DFT results

Crystal  System  Functional  Remark  Result
NiCl2* → NiCl* + Cl* on H-precovered, Si-terminated NiSi2(111) (7.8 H/nm²)  slab area 1.15 × 10⁻¹⁴ cm² per cell  RPBE//rev-vdW-DF2  an adsorbed state may be short-lived; the layer rearranges into a higher form than its reference, and a lower one may exist  reverse activation barrier from the separately adsorbed products 0.79 eV
amorphous Ga2O3 (a-Ga2O3)  Ga atom (bonded to 4 O at 1.81 to 1.85 Å), non-defective cell, melt-quench realization 7  r2SCAN with semicore states  such values missed their lab check; a learned potential made the glass  quadrupole coupling C_Q of ⁷¹Ga -9.9 MHz
bare Si(100), with buckled dimers (p(2×2))  Cl atom (bonded to Si of the surface) of the adsorbed product of the step SiCl3* → SiCl2* + Cl* (earlier: Si2Cl6 dissociates at its bond to SiCl3; SiCl3 = trichlorosilyl), coverage 0.85 per nm²  PBEsol ΔSCF on r2SCAN+rVV10 geometries  its lab check passed, but had no case like this; the product may have lower forms  core-level Cl 2p3/2 binding energy (from the vacuum level of the adsorbate-free surface, calibrated to one measured line) 203.91 eV
(0001)-oriented β-Si3N4 with 6.0 NH2 and 6.0 NH surface species per nm²  band of the N-H stretch of hydrogen-bonded NH2 bonded to Si (the higher in wavenumber of 2 such; one mode per cell) at the reacting site before the step N-Hf(NH2)(NMe2)2* + NH3 → N-Hf(NH2)2(NMe2)* + HNMe2 (earlier: Hf(NMe2)4 binds at N-H and loses NMe2 as HNMe2, then NH3 replaces the grafted group's NMe2 with NH2, releasing HNMe2), computational cell 1.5 nm² in area  rev-vdW-DF2  not checked against measurements  infrared intensity (per cell, field normal to the surface) 10 km/mol
reaction 13 Al(C2H5)3(g) + 5 Ni(CH2CHCH2)2(g) → Ni5Al3(s) + 10 Al(CH2CHCH2)(C2H5)2(g) + 19/2 C2H4(g) + 19/2 C2H6(g)  -  r2SCAN+rVV10//rev-vdW-DF2  this method missed its lab check, putting depositions too far uphill  electronic reaction energy -7.84 eV; reaction free energy with each gas at 1 bar (200 °C) -14.15 eV; reaction free energy with each gas at 1 bar (300 °C) -15.43 eV; reaction free energy with each gas at 1 bar (400 °C) -16.65 eV
α-cristobalite SiO2(101) with a single-silanol density of 4.9 nm⁻²  band of the bend of OH bonded to Si (mixed with the Si-O stretch of OH bonded to Si; motion of the slab's own bonds; the higher in wavenumber of 2 such; 2 modes per cell) at the reacting site before the step O-SiMe3* + MoO2Cl2 → O-MoO2Cl* + SiMe3Cl (earlier: SiMe3(NMe2) binds at O-H and loses NMe2 as HNMe2), computational cell 1.6 nm² in area  r2SCAN+rVV10  such values missed their lab check in r2SCAN+rVV10  harmonic wavenumber (intensity-weighted mean) 976 cm-1
bare Ag(111) substrate  ordered monolayer of the carboxylic acid C8H8O2 (R-COOH → RCOO* + ½ H2, R = benzyl), packing density 4.63 molecules/nm², 2 per supercell  optB88-vdW on rev-vdW-DF2 geometries  not checked against measurements  reaction energy per molecule (from the uncoated surface and the gas, negative if favourable) -0.94 eV
V_O–2H complex near the interface of a-Al2O3 on a-SiO2  distance from interface 1 into the amorphous SiO2: 0.5 Å  DFT-r2SCAN  one site in one model; not checked against measurements  binding energy (positive if bound) relative to 2 separate atoms of interstitial H 4.3 Å into the amorphous SiO2 (Fermi level at mid-gap of amorphous Al2O3) 1.40 eV; binding energy (positive if bound) relative to 2 separate atoms of interstitial H 4.3 Å into the amorphous SiO2 (Fermi level at the CBM of amorphous Al2O3) 1.32 eV